TM run on monoclinic ordered Zr2In0.5Ga0.5 (C2/m) (remark: doubtful: it includes the strain energy of another functional's geometry) finished: formation energy per atom = -0.37 eV/atom
SevenNet-l3i5 (machine-learned potential) run on orthorhombic Mn4FePd3 (Pmmm) finished: formation energy per atom = -0.13 eV/atom
PET-OMat-S (machine-learned potential) run on tetragonal Sc4Ti2N (I4/mmm) finished: formation energy per atom = -0.17 eV/atom
r2SCAN meta-GGA run on cubic TiCo5 (F-43m) (remark: doubtful) finished: formation energy per atom = -0.11 eV/atom
MS-PBEl run on cubic tantalum trialuminide (TaAl3) (Fm-3m) (remark: doubtful: it includes the strain energy of another functional's geometry) finished: formation energy per atom = 0.22 eV/atom; vs experiment: TaAl3 (I4/mmm): formation enthalpy -26.1 kcal/mol (298 K)
SevenNet-0 (machine-learned potential) run on ScHOSe (P21/m) finished: formation energy per atom = -1.88 eV/atom
r²SCAN+rVV10+SOC run on Sr2In6Pb (P-3m1) finished: formation energy per atom = -0.39 eV/atom
r2SCAN meta-GGA run on tetragonal LuAlH4F2 (I4/mmm) finished: formation energy per atom = -1.48 eV/atom
r²SCAN-L run on tetragonal ordered Ta0.625Nb0.375 (P4/mmm) (remark: doubtful: it includes the strain energy of another functional's geometry) finished: formation energy per atom = 0.00 eV/atom
HSE06 hybrid DFT run on cubic CaLaAuZn (F-43m) (remark: doubtful: it includes the strain energy of another functional's geometry) finished: formation energy per atom = -0.54 eV/atom
mBEEF run on trigonal NbMoSi2C4 (P3m1), P3m1 configuration, 10% heteroatomic pairs (remark: doubtful: it includes the strain energy of another functional's geometry) finished: formation energy per atom = 0.10 eV/atom
DFT (PBEsol) run on orthorhombic MgLu2O4 (Cmce) finished: formation energy per atom = -3.22 eV/atom